Simulation summary

- CuO (space group P42/mmc), +3% biaxial strain in the (001) plane: PBE cell length a 3.047 Å, length of lattice vector c 5.070 Å, mass per unit volume 5.612 g cm⁻³, mean nearest-neighbor separation 1.982 Å, minimum first-shell coordination distance d_min of Cu 1.982 Å, maximum first-shell bond length around copper 1.982 Å [experiment: unstrained CuO (C2/c): density 6.5 g/cm³ (298 K)]